Simulation summary

We ran r2SCAN+rVV10 on In2Se3 [R-3c] and found that its magnetic moment is 0.0 μB/atom.

We ran r2SCAN+rVV10 on a neutral Ag vacancy in Rb13Ag2P5 [P-3m1] (Ag-rich) and found that its formation energy is 1.4 eV.

When Ba8In5Ta5O27 [P-3m1] is calculated with r²SCAN, the density is 7.82 g/cm³, the energy above competing phases is 27 meV/atom and the cohesive energy is 6.13 eV/atom.

When Sc8Co2Ru(11-1) [C2/m] (no spin) is calculated with r2SCAN+rVV10, the work function is 2.9 eV.

When Lu2Hf4Ta2C7O [R-3m] (no spin) is calculated with r²SCAN, the density is 12.82 g/cm³, the cohesive energy is 7.89 eV/atom and the states at Fermi level is 0.168 per eV per atom.

We ran r²SCAN on RbTa2N3 [P-3m1] and found that its formation energy is -1.0 eV/atom.

When ZrSn2O4 [P21/c] is calculated with HSE06, the calculated band gap is 1.3 eV.

We ran r2SCAN+rVV10 on NaSiSe2(100) [P-1] and found that its ionization potential is 4.1 eV.

When Cs5BiO4 [C2/m] is calculated with r2SCAN+rVV10, the volume is 30 Å³/atom.

When V4O9 [Pbcn] is calculated with r2SCAN+U, the overpotential of oxygen evolution is 1.42 V, the free energy of the step from OH to O is 0.54 eV and the free energy of adsorbed OH is 0.69 eV.

When the (001) surface of Cu2BeGeS4 [I-42m] is calculated with r²SCAN, the surface energy is 0.7 J/m2.

When ilmenite-type NiTiO3(0001) (slab: large) is calculated with the study of adsorption in HSE06+D4 (starting from r2SCAN's structures), the adsorption energy of OH by HSE06+D4 is 1.31 eV.

When Rh16(BO3)15(NO3) [R3] is calculated with B3LYP, the volume is 9 Å³/atom.

We ran r2SCAN+rVV10 on Cu4ZnGa2GeS8 [P-42m] and found that its magnetic moment is 0.0 μB/atom.

We ran HSE06 on CuTe2O4Br [Pca21] and found that its calculated band gap is 3.2 eV.

When NaLi2Ga4SbTe6 [P1] is calculated with HSE06, the calculated least direct gap is 1.86 eV and the calculated band gap with spin-orbit coupling is 1.57 eV.

We ran r²SCAN on the (01-11) surface of MgBe2N2 [P-3m1] and found that its ionization potential is 4.1 eV.

We ran r2SCAN+rVV10 on TaNb2O4(PO4)2F [P21/c] and found that its calculated band gap is 3.3 eV.

When TlGa2AlAs4(100) [I-4] is calculated with r²SCAN, the surface energy is 0.6 J/m2.

When FeTi16V7O40 [P-1] is calculated with r2SCAN+U, the formation energy is -3.0 eV/atom.

We ran r²SCAN on Co7Al(110) [Fm-3m] and found that its surface energy is 2.6 J/m2.

We ran r2SCAN+rVV10 on Ni12In6TaTe12 [P21] and found that its calculated band gap is 0.0 eV.

When Pd5AlTe [P4/mmm] is calculated with r²SCAN, the density is 9.75 g/cm³, the energy above competing phases is 13 meV/atom, the cohesive energy is 4.27 eV/atom and the states at Fermi level is 0.46 per eV per atom.

When NbSi2N4 [P63/mmc] is calculated with r²SCAN, the calculated least direct gap is 0.61 eV.